Computed values

Within LDA, Ni3Co3Ga2 [Pmmm, No. 47] (+3.6% (001) biaxial strain) is found to have a net magnetization of 0.6 μB per atom.
Sr2CoOsO6 [I4/m] was studied in PBEsol+SOC, where its net magnetization equals 0.4 μB per atom.
Fe3Al2Si [P-3m1] (+2% biaxial strain in the (0001) plane) was studied in r2SCAN+SOC (remark: doubtful), where its net magnetization equals 0.2 μB per atom.
Within AM05, Co8Ge [I4/mmm, No. 139] is found to have a net magnetization of 1.3 μB per atom.
Experimentally, CrPt3 (Cu3Au type, Pm-3m) has a saturation moment per atom of 0.545 μB (0 K, ordered state). Within r2SCAN, CrPt3 [P63/mmc, No. 194] (up-up-down-down spin configuration) is found to have a net magnetization of 0.0 μB per atom.
Fe3Co4Ni5 [Pmm2, No. 25] was studied in LDA, where its net magnetization equals 1.4 μB per atom.
Within PBEsol+SOC, EuCuSF [P4/nmm] (+1% uniaxial strain along [001]) is found to have a net magnetization of 1.7 μB per atom.
Within AM05, Co3Pt2 [P-3m1] (+1.5% biaxial strain in the (0001) plane, other dimensions held) is found to have a net magnetization of 1.1 μB per atom.
Within WC, MnPt4Co5 [P4/m, No. 83] is found to have a net magnetization of 1.3 μB per atom.
MoCo2Al [Fm-3m] was studied in LDA, where its net magnetization equals 0.5 μB per atom.
Heusler VCo2Si was studied in LDA, where its net magnetization equals 0.5 μB per atom.
Within r2SCAN, YFe2Ge2 [I4/mmm, No. 139] (remark: doubtful: it relaxed to a cell whose proportions differ from the given one's by over 8%) is found to have a net magnetization of 1.1 μB per atom.
K3MoTe4 [I-43m] was studied in v2-sregTM, where its net magnetization equals 0.1 μB per atom.
When RhFe (Pm-3m) is measured, the saturation moment per atom is 1.85 μB (CsCl-type, polycrystal, 52.0 at.% Rh; high-temperature ferromagnetic phase, extrapolated to 0 K, magnetization). B2 RhFe was studied in WC, where its net magnetization equals 2.1 μB per atom.
ordered CoRuGe0.5Si0.5 [P4mm, No. 99] was studied in HISS (remark: doubtful: the cell isn't fully relaxed), where its net magnetization equals 1.0 μB per atom.
UNi5Al2 [I4/mmm, No. 139] was studied in HISS, where its net magnetization equals 0.3 μB per atom.
Within HSE06, PdCo2Pt5Ni2 [P2/m] (-2% uniaxial strain along [100]) is found to have a net magnetization of 0.9 μB per atom.
Mn3FePb2F12 [C2, No. 5] was studied in r2SCAN, where its net magnetization equals 1.1 μB per atom.
Within HSE06, MnFeGe [Pmmn] (+2.4% biaxial strain in the (001) plane) is found to have a net magnetization of 2.0 μB per atom.
Ru6Cd5P [Immm, No. 71] (at 10 GPa) was studied in r2SCAN, where its net magnetization equals 0.3 μB per atom.
V2MoSe2Te4 [P3m1] was studied in PBEsol+SOC, where its net magnetization equals 0.2 μB per atom.
Within PBEsol+U, Ta2MoO6 [P-31m, No. 162] is found to have a net magnetization of 0.4 μB per atom.
Within HSE06, NaPuCO5 [P63/mmc] is found to have a net magnetization of 0.4 μB per atom.
Within PBEsol, Nb3CrC2N2 [P3m1, No. 156] (ferromagnetic (10-10) planes stacked antiferromagnetically) is found to have a net magnetization of 0.0 μB per atom.